clean Ru(0001) surface, reaction [C8H18O3P]* + HfCl4 → Cl* + [C8H18O3P]HfCl3* at a full inhibitor layer of octylphosphonic acid (bound by OctPO3H2 → PC8H18O3* + ½ H2; 5.7 per nm²), supercell area of 1.57 nm² | optB88-vdW//r2SCAN+rVV10 (remark: not checked against measurements; a lower path may exist; the top may be a constrained point on the way into the layer) | transition-state level, with the zero of energy at the separated reactants 3.43 eV
clean W(110) surface, reaction [C6H13F3NSi]* + Hf(NMe2)4 → NMe2* + [C6H13F3NSi]Hf(NMe2)3* (Hf(NMe2)4 = tetrakis(dimethylamido)hafnium) at a full inhibitor layer of (dimethylamino)dimethyl(3,3,3-trifluoropropyl)silane (bound by SiMe2(C2H4CF3)(NMe2) → SiC6H13NF3* + CH3*; 1.3 per nm²), cell footprint 1.48 nm², gas pressure set to 10 Pa | transition-state theory on optB88-vdW//r2SCAN+rVV10 (remark: not checked against measurements; an unconfirmed saddle; other bonds change too; the reference layer relaxed to a lower form; with estimated vibrations) | log10(r<sub>net</sub> / s⁻¹) per site at 150 °C, competing reactions neglected -22.1 | log10(r<sub>net</sub> / s⁻¹) per site at 250 °C, competing reactions neglected -18.9 | log10(r<sub>net</sub> / s⁻¹) per site at 350 °C, competing reactions neglected -16.9
amorphous HfO2 with 6.7 OH per nm², tetrakis(dimethylamido)hafnium adsorbed on a full inhibitor layer of pinacolborane (bound by HBpin + H* → BC6H12O2* + H2; 3.3 per nm²), less one molecule per cell,, 1.19 nm² cell | rev-vdW-DF2//r2SCAN+rVV10 (remark: not checked against measurements; one patch of a glass that a learned potential made) | adsorption energy of the intact molecule, negative when bound -0.83 eV
a-SiO<sub>2</sub> with an OH site density of 4.1 sites/nm², dicobalt hexacarbonyl tert-butylacetylene adsorbed on a full inhibitor layer of (dimethylamino)trimethylsilane (bound by SiMe3(NMe2) + H* → SiC3H9* + C2H7N; 2.8 per nm²), less one molecule per cell,, cell footprint 1.45 nm², gas pressure set to 10 Pa | transition-state theory on HSE06-D3(BJ)//r2SCAN+rVV10 (remark: not checked against measurements; one patch of a glass that a learned potential made; the slab has a lower form; with estimated vibrations) | log10 θ<sub>mol</sub>,eq (fractional, non-reactive) at 250 °C -6.8
clean Cu(111) surface, reaction [C4H2S]H* + RuO4 → [C4H2S]ORuO2(OH)* at a full inhibitor layer of thiophene (bound by thiophene → C4H3S* + ½ H2; 4.7 per nm²), cell footprint 1.48 nm², gas pressure set to 10 Pa | transition-state theory on rev-vdW-DF2//r2SCAN+rVV10 (remark: not checked against measurements; the adsorbed precursor is ionized, so this holds only at about one per cell; with estimated vibrations) | log10(r<sub>net</sub> / s⁻¹) per site at 150 °C, competing reactions neglected 1.9 | log10(r<sub>net</sub> / s⁻¹) per site at 250 °C, competing reactions neglected 1.6 | log10(r<sub>net</sub> / s⁻¹) per site at 350 °C, competing reactions neglected 0.5
clean TiN(100), reaction MoO2(acac)2 → C10H13MoO6* + H* (by C-H scission, with the H going to the surface's N; MoO2(acac)2 = bis(acetylacetonato)dioxomolybdenum), supercell area of 1.78 nm² | optB88-vdW//r2SCAN+rVV10 (remark: not checked against measurements) | energy of the adsorbed products relative to the separated reactants -4.23 eV